Simulation summary

Formula & Space group & Case & Functional & Remark & E_f [eV] \\
\hline
Hf₂TiCN₂ & P3m1 & neutral hafnium vacancy (next to 3 C and 3 N), pure-element reservoirs, 24-atom supercell & DFT-PBE & - & 4.35 \\
NaLaOSe & R3m & neutral Se vacancy, 28-atom cell, from the pure elements & SevenNet-0 (machine-learned potential) & - & 2.76 \\
α-germanium telluride & R3m & neutral germanium vacancy, 32-atom host supercell, Te-rich regime & DFT-r2SCAN & - & 0.57 \\
NiCuAl₂ & P4/mmm & neutral antisite copper on the nickel sublattice, pure-element reservoirs, 32-atom supercell & DFT-PBE & - & 1.08 \\
Li₂O (lithium oxide) & Fm-3m & neutral lithium vacancy, 48-atom host supercell, Li-rich regime & PET-OMat-S+D3(BJ) (machine-learned potential) & - & 3.58 \\
IrCo & R-3m & neutral Co-on-Ir antisite, under -1.5% of biaxial strain in the (0001) plane ({111} on the underlying cubic axes), 32-atom cell, Ir-rich & DFT-PBE & not the ground state & -0.26 \\
GeSi₅ & I-4m2 & neutral interstitial germanium, 30-atom host supercell, Ge-rich regime & PET-OMat-S (machine-learned potential) & - & 3.65 \\
ordered InP₀.₅Sb₀.₅ & R3m & neutral antimony vacancy, pure-element reservoirs, 28-atom supercell & DFT-PBEsol & - & 1.39 \\